Calculated properties

DFT (LDA) run on Ta4Cr3C7 (R3), spins 120° order (remark: doubtful) finished: atomic volume = 9.8 Å³/atom
DFT (r2SCAN) run on Ni5Al6 (Immm) finished: DOS near EF (about ±0.4 eV) = 0.389 states/eV per atom
vdW-DF2 run on VNi5As (No. 123) finished: E_form = -0.13 eV/atom
GW (G₀W₀@HSE06) run on NaGaCl3Br (No. 8), -3.6% [010] uniaxial strain, lateral dimensions fixed finished: calculated smallest valence-to-conduction band gap at the same k-point = 7.206 eV
DFT (PBEsol) run on Mg2Y6N (No. 225), biaxially strained by -2.4% in the (001) plane finished: atomic volume = 25.0 Å³/atom
hybrid DFT (HSE06) run on B1 ZnO, -1.5% uniaxial strain parallel to [111] finished: lattice parameter a = 4.265 Å, mass density = 6.968 g/cc, ⟨dNN⟩ = 2.133 Å, shortest Zn–neighbor distance in the first coordination shell = 2.133 Å, longest Zn bond length in the first coordination shell = 2.133 Å, average Poisson strain = 0.422 % [experiment: ZnO (rocksalt, Fm-3m): a = 4.275 Å (high-pressure phase, zero-pressure cell, X-ray diffraction); unstrained ZnO (rock salt, Fm-3m): density = 6.91 g/cm³]
DFT (r2SCAN) run on Hf2Pd2GaBi (No. 115) finished: mass density = 11.38 g/cc, ⟨dNN⟩ = 2.708 Å, lattice parameter a = 4.442 Å, lattice parameter c = 6.275 Å, average Pd-site bond length (8 nearest neighbors) = 2.720 Å
hybrid DFT (HSE06) run on MnBeSeTe (No. 156) finished: atomic volume = 24.2 Å³/atom
DFT (r2SCAN) run on K2Sb2TeSe3 (P1), on the lattice of Rb2Sb2TeSe3 (remark: doubtful) finished: orientationally averaged effective hole mass (harmonic average) = 2.584 mₑ
DFT (PBEsol) run on MgPb3Se2Te2 (No. 35) (remark: doubtful) finished: optical constant n at 193 nm = 1.272
DFT (PBEsol) run on Ti4AuC2As (No. 187), +3% uniaxial strain parallel to [11-20] finished: DOS near EF (about ±0.2 eV) = 0.633 states/eV per atom, ΔE vs. the undeformed cell = 3.681 meV/atom, σ_uniaxial (tensile > 0) = 4.078 GPa
r2SCAN+rVV10 run on Ag2O (No. 166), biaxially strained by +3.6% in the (0001) plane finished: DOS near EF (about ±0.2 eV) = 0.599 states/eV per atom
MS0 run on Ti7Mo (No. 123) finished: DOS near EF (about ±0.2 eV) = 1.772 states/eV per atom
PBEsol+SOC run on U4ReOsAl6 (No. 164), +4.5% uniaxial strain parallel to [0001] finished: DOS near EF (about ±0.4 eV) = 1.721 states/eV per atom, largest local spin magnetic moment μ_spin = 1.610 Bohr magnetons, max. abs. orbital moment on a single atom = 1.002 Bohr magnetons
DFT (PBEsol) run on Al7Sb5As2 (No. 160) finished: calculated VBM–CBM gap = 0.47 eV
DFT (LDA) run on Zr3NbFe2 (No. 123), in the Ti3NbFe2 lattice finished: DOS near EF (about ±0.2 eV) = 0.729 states/eV per atom
DFT (r2SCAN) run on B5AlP5As (P3m1) finished: lattice parameter a = 3.311 Å, lattice parameter c = 16.80 Å, mass density = 3.236 g/cc, ⟨dNN⟩ = 2.012 Å, shortest Al–neighbor distance in the first coordination shell = 2.209 Å, longest Al bond length in the first coordination shell = 2.375 Å
evGW0@r2SCAN run on C20H20S2 (P-1) finished: calculated smallest valence-to-conduction band gap at the same k-point = 4.806 eV
vdW-DF-cx run on BaLaMn2S5 (No. 123), (001) in-plane biaxial strain of +1.5%, no out-of-plane cell relaxation finished: net spin moment = 0.96 μ_B/atom
DFT (r2SCAN) run on BaCaZn4As4 (No. 65) finished: median photon energy hν for optical transitions = 3.622 eV
hybrid DFT (HSE06) run on Y2Hf3N4 (P-3m1), on the lattice of Sc2Hf3N4 finished: calculated VBM–CBM gap = 0.00 eV
PET-MAD-S 1.6 (machine-learned potential) run on TaMoSi2 (No. 166) finished: single-crystal elastic constant C44 = 117.7 GPa, polycrystalline Poisson's ratio ν (Hill average) = 0.328, longitudinal sound speed in the polycrystalline material = 5.332 km/s, transverse elastic wave velocity in the polycrystal = 2.695 km/s, Debye characteristic temperature from elastic data = 355.8 K
PET-OMat-S (machine-learned potential) run on Al3NbMo4 (No. 123) (remark: without LO-TO splitting) finished: maximum zone-center phonon frequency (no LO-TO splitting) = 353 cm-1
DFT (r2SCAN) run on La3NbO7 (No. 62), biaxially strained by -2.4% in the (100) plane finished: static εr = 41.3